crystal	space group	system	theory	result	experiment
LaNa₃B₂S₆	P2₁/c, monoclinic	-	DFT-HSE06	computed smallest valence-to-conduction band separation at the same k-point 3.73 eV; density ρ 2.54 g/cm³; energy relative to the most stable decomposition products 27 meV/atom	-
Ta₂ZrMg₅N₈	C2/m, monoclinic	-	DFT-r2SCAN	formation energy from the elements -1.36 eV/atom	-
Sr2YbNb4O8Te	P21/m	-	DFT-PBEsol	bulk modulus B 121 GPa	-
CaMgCd2O4	Pmn21	-	DFT-r2SCAN	net spin moment 0.00 μB per atom	-
Mg2GeSe4	I-42m	-	DD-r2SCANH with spin-orbit coupling	computed band-gap energy 3.53 eV	Mg2GeSe4 (orthorhombic, Pnma): band gap 2.02 eV (single crystal)
BiAu₃La₃Sb₃	C2, monoclinic	-	DFT-HSE06	net spin moment 0.00 μB per atom	-
Sn₂Th₂YS₃	I4/mmm, tetragonal	-	r2SCAN+rVV10	density ρ 7.73 g/cm³; energy relative to the most stable decomposition products 61 meV/atom; cohesive energy 5.83 eV/atom; total DOS at the Fermi energy 0.57 per eV per atom	-
AlPON2	C2/m	temperature: 300, grain: 20, mass of: Al, mass: 39.5	Boltzmann equation in PET-MAD, on a structure that the potential relaxed and DFT didn't, with Al's mass set to 39.5	κph,avg (grain size 20 nm, T = 300 K, MLIP-BTE, mass of one species changed) 12.77 W m-1 K-1	-
Sc₃B₃N	P-3m1, trigonal	nonmagnetic calculation	DFT-r2SCAN	density ρ 3.74 g/cm³; cohesive energy 6.23 eV/atom; total DOS at the Fermi energy 0.299 per eV per atom	-
Al₅Zn₃SiSb₃Te₄	Pm, monoclinic	wavelength: 258	HSE06 with independent particles	HSE06 absorption coefficient at 258 nm 139.41 per μm; ion-clamped IPA dielectric constant computed on HSE06 bands 8.42	-
IrSc₆O₁₂	R-3, rhombohedral	-	DFT-r2SCAN	density ρ 5.06 g/cm³; energy relative to the most stable decomposition products 4 meV/atom; cohesive energy 6.63 eV/atom	-
ReMnPbBaO₆	Imm2, orthorhombic	-	DFT-r2SCAN	bulk modulus B 95 GPa	-
SnZrO₄	Pca2₁, orthorhombic	wavelength: 193, thickness: 1200, diameter: 40, bias: 3, gap: HSE06, bands: semilocal	AMSET (on r2SCAN's bands)	μe in the photodiode 76.8 cm² V⁻¹ s⁻¹; μh (photodiode) 4.9 cm² V⁻¹ s⁻¹	-
NiMo₃B₃	Cmcm, orthorhombic	-	DFT-r2SCAN	density ρ 8.78 g/cm³; energy relative to the most stable decomposition products -3 meV/atom; cohesive energy 6.24 eV/atom; total DOS at the Fermi energy 0.35 per eV per atom	-
LiTiPtIn	F-43m	-	DFT-r2SCAN	density ρ 9.56 g/cm³; energy relative to the most stable decomposition products -63 meV/atom; cohesive energy 4.34 eV/atom	-
ZnH2	P42/mnm	-	DFT-r2SCAN	bulk modulus B 78 GPa	-
AlBe₁₆Pd₄Li₃	R3m, rhombohedral	-	DFT-r2SCAN	energy relative to the most stable decomposition products 41 meV/atom; cohesive energy 3.86 eV/atom	-
tungsten sulfoselenide (WSeS)	Cm, monoclinic	-	r2SCAN+rVV10	bulk modulus B 55 GPa	-
Ta₃HfCu₃O₁₁	R-3c, rhombohedral	-	r2SCAN+U	average volume per atom 11.9 A^3/atom	-
Hf₂As₃Se	P4mm, tetragonal	spin-orbit: if heavy	the bands' velocities (r2SCAN, with PBEsol's spin-orbit correction)	plasma frequency (r2SCAN, with any SOC correction) 5.03 eV	-
PtGeO₄	Fdd2, orthorhombic	-	DFT-r2SCAN	density ρ 9.09 g/cm³; cohesive energy 4.71 eV/atom	-
Hf4Zr2Ta6O27	Amm2	-	DFT-HSE06	average volume per atom 14.0 A^3/atom	-
ordered K₁.₅Na₁.₅Bi	P4/nmm, tetragonal	-	r2SCAN+rVV10	density ρ 3.93 g/cm³; energy relative to the most stable decomposition products 7 meV/atom; cohesive energy 1.93 eV/atom	-
monoclinic ScSr₂SbO₆	-	-	DFT-r2SCAN	average volume per atom 13.0 A^3/atom	-